Simulation summary

crystal	symmetry	system	theory	result
SnSi2Ge3	I-4m2	In substituting for Sn, 1 in 5	PBEsol	calculated gap between filled and empty levels 0.000 eV
Cd2Zn2SiGeS8	C2/m	Sb substituting for Ge, 1 in 4	HSE06	calculated gap between filled and empty levels 0.235 eV; largest spin moment on one atom 0.093 μB
ordered Si0.5Sn0.5	P-6m2	-	AM05	calculated gap between filled and empty levels 0.098 eV
WMoSe3Te	P3m1	P substituting for Te, 1 in 4	PBE	calculated gap between filled and empty levels 0.000 eV
Al3NPAs	P3m1	P-site Te, 1-in-4 replacement	PBEsol	calculated gap between filled and empty levels 0.000 eV
In2GaN3	P3m1	N-site O (site 6 of 6), 1-in-18 replacement	PBEsol+D3(BJ)	calculated gap between filled and empty levels 0.000 eV
Pb4Se3S	Pm-3m	In substituting for Pb (next to 6 Se), 1 in 16	RPBE	calculated gap between filled and empty levels 0.000 eV
copper silver sulfide	Pnma	Cu-site Cd, Cd doping level: 25%	TPSS	calculated gap between filled and empty levels 0.000 eV
MnBi2Te4	-	Bi-site Sn in a sheet, Sn doping level: 25%	LDA (VWN)	calculated gap between filled and empty levels 0.000 eV
ordered Sn0.25Ge0.75	Pmn21	Ge-site P (site 3 of 6), P doping level: 8.33%	r²SCAN	calculated gap between filled and empty levels 0.000 eV
Li2VAlO4	Pmmn	neutral vanadium antisite on the Li site, periodic cell with 32 atoms	r²SCAN+rVV10	calculated gap between filled and empty levels 0.577 eV
ordered In0.5Al0.5P0.5Sb0.5	R3m	P-site S, S doping level: 25%	PBE	calculated gap between filled and empty levels 0.000 eV